First-principles data

Fe5CoPt4 (Pmmm), Ni substituting for Co, 1 in 4; r2SCAN+rVV10 (remark: doubtful: it includes the strain energy of another functional's geometry); substitution energy E_sub: -0.24 eV
Mn4CrO8 (C2/m), neutral Mn vacancy (site 1 of 3), 26-atom cell; PBEsol (remark: not the ground state); D(E) averaged from about 0.4 eV below to about 0.4 eV above EF: 0.374 states/eV per atom; spin polarization ratio near the Fermi energy: 31.67 %; total magnetization of the cell: 27.85 μB; largest single-site spin moment (m_max): 3.955 μB
CoFe5 (P-3m1, no. 164); vdW-DF2; magnetic moment per atom: 2.13 Bohr magnetons per atom
Ca2TiNi3As4 (C222), Pb substituting for As (site 3 of 3), 1 in 12; r2SCAN (remark: doubtful: the average over energy may be far from the value at the Fermi level itself, and can even change the other way); D(E) averaged from about 0.4 eV below to about 0.4 eV above EF: 0.444 states/eV per atom